{"compound": "ordered AgAl₀.₅In₀.₅", "space_group": "Pmm2", "method": "GGA-PBE", "remark": "doubtful", "formation energy referenced to the P6̄m2 phases of AgAl and AgIn [meV/atom]": 31.92}